First-principles data

clean m-ZrO2(-111), surface Zr atom (bonded to 6 O and H; 1.4 Å below the adsorbate-free surface's top heavy atom) beside intact adsorbed SiHMe3, adsorption density 0.75 nm⁻² by r²SCAN on r²SCAN+rVV10 geometries (remark: at best metastable, as a reacted form is lower) → Bader charge of Zr (ground state) 2.61 e, Bader charge of Zr (with the core hole, counting its charge) 2.65 e